Simulation summary

| Formula | Symmetry | System | Functional | Result |
|---|---|---|---|---|
| ScZrAl4 | F-43m | on the lattice of ScZrGa4 | DFT (PBEsol) | resistivity ρ at 300 K 16.4 uOhm cm |
| CaSn2 | P-3m1 | +1.5% uniaxial strain along [11-20] | r2SCAN meta-GGA | cell parameter a 4.475 Å; length of lattice vector c 5.212 Å; density ρ 5.041 g/cc; average nearest-neighbour interatomic distance 3.009 Å; shortest Ca–neighbor distance in the first coordination shell 3.249 Å; longest Ca–neighbour distance in the first coordination sphere 3.259 Å |